| Compound | Symmetry | Case | Theory | Atomic volume [Å³/atom] |
|---|---|---|---|---|
| CeCdCuO4 | I4mm | uniaxial strain ε = +1.5% along [110] | SevenNet-0 (machine-learned potential) | 12.9 |
| TaTi2Ni2Si3 | Pm | - | vdW-DF | 14.8 |
| ZrNb2MoN4 | Cm | - | DFT (PBE) | 11.1 |
| BaBiO2Cl | Cmcm | ε_biax = +1% in the (001) plane | DFT-LDA | 20.7 |